When the reaction Si-O + HBr → Si-Br + H-O of one molecule with one Si-O bond in amorphous fluorinated silicon oxide (SiOF) with 7 at.% fluorine (simulation cell Si₃₆F₈O₆₈) (single bond of length 1.62 Å chosen for a low saddle-point energy, nearest neighbours 1 F and 3 O for the attacked Si and 2 Si for the leaving O, angle at the latter 122°) is calculated with PBE0-D3(BJ) on r2SCAN+rVV10 geometries (remark: the glass is a bond-switching model; the attacked bond doesn't fully break), the theoretical HOMO–LUMO gap of the transition-state cell at Γ is 6.45 eV and the theoretical HOMO–LUMO gap of the product cell at Γ is 7.25 eV.
When H_i near the o-HfO₂(100)/a-SiO₂ interface (2.8 Å into the amorphous SiO2 from interface 2, bonded to 1 O at charge +1, bonded to 1 Hf + 1 Si at charge -1, Fermi level at the VBM of orthorhombic HfO2, against H2 molecules) is calculated with DFT-HSE06 (remark: one site in one model; its depth differs with its charge; not checked against measurements), the E^f (q = +1) is -4.01 eV and the E^f (q = -1) is 4.64 eV.
We ran PW6B95-D3(BJ)//ωB97X-D3(BJ) on the bimolecular gas-phase exchange SiH₂I₂ + BBr₃ → SiHBrI₂ + BHBr₂ (remark: not checked against measurements) and found that its heat of reaction ΔH at 298 K is -23.2 kJ mol⁻¹.
When interstitial H in the near-interface region of the SiO₂/GaN(11̄00) system (host a-SiO₂, depth from interface 2: 3.5 Å, bonded neighbors: 1 O at q = +1, 1 Si at q = -1) is calculated with TASK (remark: one site in one model; one charge is only metastable; its depth differs with its charge; the same calculation in HSE06 missed its lab check), the +1/0 trap level above the GaN valence band edge is 4.12 eV.
When gaseous Fe(CO)3 (name: tricarbonyliron) is calculated with G0W0@ωB97X-D3(BJ)//ωB97X-D3(BJ) (remark: not checked against measurements), the IE of occupied level 13, numbered from the top with degenerate levels merged is 19.1 eV, the IE of occupied level 14, numbered from the top with degenerate levels merged is 19.2 eV and the IE of occupied level 15, numbered from the top with degenerate levels merged is 34.8 eV.
We ran r2SCAN+rVV10 on diamond(111), with one H on each top C atom, after replacing 1.1 H per nm² by F (0.88 nm² surface cell) and found that its broken back-bond count per simulation cell is 0.
When P on a Si site at the Si-terminated CoSi₂(111)/N-terminated wurtzite AlN(0001̄) coincidence interface (1 solute per 1.10 nm², 9:13 surface unit cell match, twist angle 13.9°, AlN strain 0.7% and 0.7%) is calculated with RPBE (remark: not checked against measurements; an idealized interface, with no sites tried inside the AlN), the solute binding energy at the most stable site relative to a substitutional site in bulk CoSi₂, negative if bound is -0.15 eV.
We ran r2SCAN+rVV10 on the Hf monomer on monolayer WS₂ (remark: this method missed its lab check on metal adatoms; the adatom is metastable, as it's lower once it enters or rearranges the surface; functionals disagree on its spin) and found that its adsorption energy relative to the free atom (negative = bound) is -2.166 eV.